W(110) with half a monolayer of O adsorbed at three-fold hollows in a (2×1) pattern, surface W atom (bonded to O and 10 W, and to C of the adsorbate; 1.1 Å below the adsorbate-free surface's top heavy atom; one of 2 alike) beside reacted Mo(CO)6 (split into C5MoO5 (on O) and CO (on W)), coverage 0.88 per nm² by r2SCAN ΔSCF on r2SCAN+rVV10 geometries (remark: its lab check passed, but had no case like this; other products may be lower) => W 4f7/2 binding energy (referenced to the Fermi level, calibrated to one measured line) 31.51 eV, XPS chemical shift of W 4f7/2 from the substrate component 0.12 eV, initial-state term of ΔEB(W 4f7/2) relative to the substrate line 0.18 eV, W 4f7/2 XPS shift due to final-state effects, measured from the substrate's own peak -0.06 eV